formula & system & functional & remark & vacuum level at the polarization's positive face minus that at its negative face [eV] \\
\hline
polar o-phase (Pca21) HfO2 (011) film with 8 layers of metal ions and vacuum on both sides & polar axis ∥ c, 1×2 cell (74 Å²), F⁻ added on the (+) face and O→F substitution on the (−) face, 3 each per cell & PBEsol on r2SCAN+rVV10 geometries & not checked against measurements; it may have no barrier to the lower form; only metastable & 0.54 \\
polar o-phase (Pca21) ZrO2 (001) film with 6 layers of metal ions and vacuum on both sides & polar c axis, 1 O replaced by N on the positive surface and as many H⁺ adsorbed on the negative surface per 27 Å² cell & HSE06 on r2SCAN+rVV10 geometries & not checked against measurements; sensitive to the arrangement of H & 1.49 \\